First-principles data

alpha-arsenic telluride, neutral V_As, 4i site at (0.12, 0, 0.44), As-rich conditions by r2SCAN+rVV10 => unrelaxed defect formation energy 1.94 eV
Rb2AgTaS4 (Fddd), neutral S vacancy, S-rich by r2SCAN+rVV10 => unrelaxed defect formation energy 4.04 eV, Δμ_tot 0.0 μB
Ca4In2O (I41/amd), neutral In vacancy, In-rich by r²SCAN => unrelaxed defect formation energy 2.60 eV
C4H20MnN4Te2 (C2/c), neutral N vacancy, site 8f at 0.11 0.24 0.05, N-rich by r2SCAN+rVV10 => unrelaxed defect formation energy 6.46 eV, Δμ_tot 1 μB
Ta2Pt3S8 (Pbam), neutral V_Pt, under Pt-rich growth conditions, 2a site at x = 0, y = 0, z = 0 by r²SCAN => unrelaxed defect formation energy 3.15 eV, Δμ_tot 0.0 μB
ordered BeSe0.5S0.5 (I-42d), neutral V_S, S-rich conditions by r²SCAN => unrelaxed defect formation energy 5.60 eV, Δμ_tot 0.0 μB
HgGa4As4Se (R3m), neutral V_As, under As-rich growth conditions, 3a site at x = 0, y = 0, z = 0.05 by r2SCAN+rVV10 (remark: ends as Hg on As's site beside a vacancy of Hg) => unrelaxed defect formation energy 3.91 eV, Δμ_tot 1 μB
La2N2Te (C2/c), neutral V_La, La-rich conditions by r²SCAN => unrelaxed defect formation energy 6.10 eV, Δμ_tot 1 μB
ScMn6Ge6 (P6/mmm), neutral Ge vacancy, site 2d at 1/3 2/3 0.5, Ge-rich by r²SCAN => unrelaxed defect formation energy 2.51 eV, Δμ_tot 2.7 μB
BaIr2In9 (P6/mmm), neutral V_Ir, Ir-rich conditions by r²SCAN => unrelaxed defect formation energy 1.95 eV, Δμ_tot 0.0 μB
La4SiAs2Se (P2/m), neutral V_La, 2n position, fractional coordinates 0.25, 0.5, 0.25, La-rich chemical potential by r2SCAN+rVV10 => unrelaxed defect formation energy 6.44 eV
Nb2C (Pnma), neutral Nb vacancy, site 4c at 0.2 0.25 0.73, Nb-rich by r²SCAN => unrelaxed defect formation energy 5.26 eV, Δμ_tot 0.0 μB